Computed values

TlOCl, sheet
functional: HSEsol
electron affinity: 6.2 eV

tetragonal Ag1 Pd1 Y2 [P4/mmm], neutral palladium antisite on the yttrium site, 32-atom supercell, elemental reference states
functional: r2SCAN+SOC
remark: doubtful: it includes the strain energy of another functional's geometry
formation energy: 0.3 eV

Mg4NiRhCo2Sb4 [I222]
functional: MACE-MPA-0 (machine-learned potential)
formation energy: -0.3 eV/atom

HfZr2Ga2 [P4/mbm], (100) surface, 7.2 Å film
functional: DFT-HSE06
theoretical band gap: 0.0 eV

orthorhombic Al1 Mo1 Ni1 W5 [Pmm2]
functional: DFT-HSE06
formation energy: 0.1 eV/atom

orthorhombic Cs2 Ni3 S4(110) surface [Fmmm], t_film = 5.0 Å
functional: HISS
largest spin moment on one atom: 0.843 μB

trigonal ordered HfS0.2Se1.8 [P3m1], neutral selenium-site vacancy (site 5 of 9), 45-atom supercell, elemental reference states
functional: r2SCAN+D3(BJ)
formation energy: 4.1 eV

ScCo2BSi [I4mm], (100) surface, 7.2 Å film
functional: GAM
work function: 4.1 eV

tetragonal Hf1 Mo1 Ni1 Ti1(110) surface [P4mm], t_film = 9.0 Å
functional: DFT-r2SCAN
work function: 4.2 eV

tetragonal At4 Au2 Zn1 [I-42m]
functional: HSEsol
theoretical band gap: 0.9 eV

Na3CoO2 [P42/mnm], (100) surface, 13.9 Å film
functional: DFT-PBEsol
largest spin moment on one atom: 1.635 μB

tetragonal ordered Hf0.5Ti1.5Mn(101) surface [P4/mmm], t_film = 8.6 Å
functional: DFT-PBEsol
work function: 3.9 eV

zircon-type lutetium orthovanadate, tungsten-on-lutetium substitution, substituted fraction x = 1/6
functional: DFT-r2SCAN
substitution energy: 7.7 eV

Mg3Y3CuSi2 [P-62m], (10-10) surface, 6.2 Å film
functional: DFT-PBEsol
work function: 3.1 eV

tetragonal Nb1 Pd1 Pt1 Rh1 [I-4m2], iridium-on-rhodium substitution, dopant: Ir, 20%
functional: DFT-r2SCAN
lattice constant a: 3.945 Å
lattice constant c: 7.801 Å
mean distance from the doped site to its 12 nearest neighbours: 2.779 Å
change in volume per atom: 0.160 %

trigonal ordered W0.5Mo0.5Se1.5Te0.5 [P-3m1], indium-on-tungsten substitution, dopant: In, 16.7%
functional: rev-vdW-DF2
remark: doubtful
net spin moment of the cell: 0.204 μB
largest spin moment on one atom: 0.046 μB